{"formula": "RhCp(CO)2 adsorbed on Rh(100)", "xc": "rev-vdW-DF2", "remark": "an adsorbate's ring lies on the surface, and has nearly left its metal", "shortest bond from adsorbate Rh to surface Rh [Å]": 2.56, "shortest C–Rh bond length between adsorbate and surface [Å]": 2.00, "longest carbon-carbon bond length in the adsorbate [Å]": 1.48, "largest Rh-C bond length inside the adsorbate [Å]": 2.06, "largest C-O bond length inside the adsorbate [Å]": 1.20}
{"formula": "RhF2 on the Al/Rh-terminated (110) surface of RhAl at an initial Cl coverage of 3.0 atoms nm⁻²", "case": "supercell area of 1.01 nm²", "xc": "rev-vdW-DF2", "shortest bond from adsorbate Rh to surface Rh [Å]": 2.64, "shortest Rh–Al bond length between adsorbate and surface [Å]": 2.81, "shortest F–Al bond length between adsorbate and surface [Å]": 1.80, "largest Rh-F bond length inside the adsorbate [Å]": 2.05}